DFT results

| Crystal | Symmetry | Functional | Static dielectric constant κ |
|---|---|---|---|
| monoclinic CaLi2I4 | C2/m, monoclinic | r2SCAN+D3(BJ)-ATM | 6 |